A Ti dopant on a Hf site in Hf$_2$CoNi in P4/mmm (1 in 16) was studied in DFT (PBEsol), where its substitution energy equals 0.12 eV. Within PET-OMat-S (machine-learned potential), a Ti dopant on a Ta site in Ta$_3$Al$_2$C in P4$_1$32 (1 in 12) is found to have a substitution energy of -0.37 eV. A Zn dopant on an Au site in Au$_2$In$_3$Sb in P$\bar{4}$m2 (1 in 8) was studied in hybrid DFT (HSE06), where its substitution energy equals 0.75 eV. Within DFT (LDA), a Zn dopant on an Al site in In$_3$Ga$_3$Al$_2$P$_8$ in P222 (1 in 4) (remark: doubtful: it includes the strain energy of another functional's geometry) is found to have a substitution energy of 1.36 eV. Within DFT (PBEsol), a Sn dopant on a Ge site (site 2 of 3) in IrGe$_4$ in P3$_1$21 (1 in 24) is found to have a substitution energy of 0.17 eV. A Nb dopant on a Ge site (6-fold site) in orthorhombic CaGe$_2$O$_5$ (1 in 8) was studied in DFT (r2SCAN), where its substitution energy equals -2.12 eV. A Zn dopant on a Cu site (site 1 of 2) in Ti$_2$IrNiCu$_2$Al$_2$ in P$\bar{4}$m2 (1 in 8) was studied in hybrid DFT (HSE06) (remark: doubtful: it includes the strain energy of another functional's geometry), where its substitution energy equals 0.11 eV. A vanadium dopant on a Mo site in Ta$_3$W$_3$Mo in R3m (1 in 4) was studied in DFT (r2SCAN), where its substitution energy equals 0.31 eV. A Cd dopant on an Au site in BaAuGe in P2$_1$3 (1 in 8) was studied in hybrid DFT (HSE06), where its substitution energy equals 0.78 eV. Within vdW-DF-cx, a Cl dopant on a S site in Sn$_3$Ge$_2$S$_2$Se$_8$ in P$\bar{3}$m1 (1 in 6) (remark: doubtful: it includes the strain energy of another functional's geometry) is found to have a substitution energy of -0.52 eV. Within DFT (r2SCAN), Sb substituting for Bi in BaMn2Bi2 in I4/mmm (1 in 10) (remark: not the ground state) is found to have a substitution energy of -0.45 eV. Within DFT (r2SCAN), Bi substituting for Mn in FrMnCl3 in P63/mmc (1 in 6) is found to have a substitution energy of 3.55 eV. Within DFT (r2SCAN), a Si dopant on a Ga site in defect stannite zinc selenogallate (1 in 10) is found to have a substitution energy of 2.11 eV. Ti substituting for V in V in Im-3m (1 in 32) was studied in r²SCAN+D3(BJ)-ATM+SOC, where its substitution energy equals 0.33 eV. Within DFT (PBEsol), a H dopant on an O site (site 1 of 4) in monoclinic lanthanum orthovanadate (1 in 16) is found to have a substitution energy of 4.60 eV. A La dopant on a Ti site in cubic dititanium carbide (1 in 32) was studied in r²SCAN-L (remark: doubtful: it includes the strain energy of another functional's geometry), where its substitution energy equals 2.87 eV. Within DFT (PBEsol), a Rh dopant on a Nb site in pyrochlore calcium pyroniobate (1 in 8) is found to have a substitution energy of 8.00 eV. Zn substituting for Al in NbRu3Al2 in P4/mmm (1 in 8) was studied in PET-OMAD-S (machine-learned potential), where its substitution energy equals 1.47 eV. Within r²SCAN+rVV10, Bi substituting for Pb in La2PbTiO6 in R3 (1 in 4) is found to have a substitution energy of 1.08 eV. A Ge dopant on a Ru site in orthorhombic ruthenium diboride (1 in 8) was studied in BLYP (remark: doubtful: it includes the strain energy of another functional's geometry), where its substitution energy equals 4.83 eV. Within DFT (PBEsol), a Si dopant on a Zn site in orthorhombic perovskite zinc metagermanate (1 in 8) is found to have a substitution energy of 1.65 eV. A Br dopant on an I site (site 2 of 2) in Na$_2$GaI$_3$ in Immm (1 in 27) was studied in PET-OMat-S (machine-learned potential), where its substitution energy equals -0.49 eV. Within rVV10, a Ge dopant on a Ga site (site 1 of 8) in Ga$_8$TeSe$_5$S$_2$ in Pm (1 in 32) (remark: doubtful) is found to have a substitution energy of 1.33 eV. A Zr dopant on a vanadium site in NbVO$_5$ in Pnma (1 in 4) was studied in r²SCAN+D3(BJ)-ATM, where its substitution energy equals 0.61 eV.